DFT results

Calculations on P6/mmm YCu5(10-10) on Fm-3m HfO2(111) with r2SCAN+rVV10 with HSE06 band edges (remark: this method failed a lab check: a barrier's change between two metals on one substrate) yield a Schottky barrier to the conduction band of 1.02 eV and a Schottky barrier to the valence band of 4.41 eV.
Calculations on orthorhombic ZrSi(001)/hexagonal AlN(11-20), coincidence cell 2 with r2SCAN+rVV10 with HSE06 band edges (remark: this method failed a lab check: a barrier's change between two metals on one substrate) yield a Schottky barrier to the conduction band of 2.41 eV and a Schottky barrier to the valence band of 3.24 eV.
Calculations on P-6m2 MoC(10-10) on P42/mnm MgSb2O6(100) with r2SCAN+rVV10 with HSE06 band edges (remark: this method failed a lab check: a barrier's change between two metals on one substrate) yield a Schottky barrier to the conduction band of -0.0653 eV and a Schottky barrier to the valence band of 3.34 eV.
With r2SCAN+rVV10 with HSE06 band edges, we obtain for face-centered cubic Au(110)/hexagonal SrP(10-10) (remark: this method failed a lab check: a barrier's change between two metals on one substrate) a Schottky barrier to the conduction band of 0.815 eV and a Schottky barrier to the valence band of 0.321 eV.
With r2SCAN+rVV10 with HSE06 band edges, we obtain for the corundum-structured Al₂O₃(0001)/Cr(110) interface a Schottky barrier to the conduction band of 4.44 eV.
With r2SCAN+rVV10 with HSE06 band edges, we obtain for rutile-type RuO₂(101)/monoclinic CaGa₄O₇(100) (remark: this method failed a lab check: a barrier's change between two metals on one substrate) a Schottky barrier to the conduction band of 1.22 eV and a Schottky barrier to the valence band of 3.26 eV.
Calculations on Cmcm V2B3(010) on Fm-3m MgO(100), fit 2 with r2SCAN+rVV10 with HSE06 band edges (remark: this method failed a lab check: a barrier's change between two metals on one substrate) yield a Schottky barrier to the conduction band of 2.28 eV and a Schottky barrier to the valence band of 4.41 eV.
Calculations on face-centered cubic Al(111)/trigonal MgO₂H₂(0001) with r2SCAN+rVV10 with HSE06 band edges (remark: this method failed a lab check: a barrier's change between two metals on one substrate) yield a Schottky barrier to the conduction band of 4.55 eV and a Schottky barrier to the valence band of 1.99 eV.